Computed values

reaction Ru(dmpd)* → Ru* + dmpd* on Ru(10-15) precovered with 13.3 O per nm², 1.35 nm² cell, dmpd: 2,4-dimethylpentadienyl
functional: harmonic transition-state theory on r2SCAN+rVV10//rev-vdW-DF2
remark: the same calculation in rev-vdW-DF2 missed its lab check on clean surfaces' barriers; the layer rearranges into a higher form than its reference, and a lower one may exist; the surface itself rearranges; the search may have missed a lower arrangement of the layer; only an estimate, as no saddle converged
log10 of the reverse reaction rate per site in s⁻¹ at unit coverages and 300 °C: -9.5